Calculated properties

Sc4AlIn3O12 (space group P-1) by PBEsol (remark: doubtful: the cell and its end members may not have kept one structure) => energy of mixing from ScAlO3 and ScInO3 in the Pnma structure 17.37 meV/atom